Computed values

When a neutral Se vacancy (site 1 of 2) in In2SeS in P63mc (48-atom cell, from the pure elements) is calculated with rVV10, the defect formation energy is 1.97 eV.